Computed values

- Li2InSb (P4/mmm, No. 123), biaxially strained by +1.6% in the (001) plane: PBEsol (remark: doubtful) mean Fermi velocity 9.562 10⁵ m/s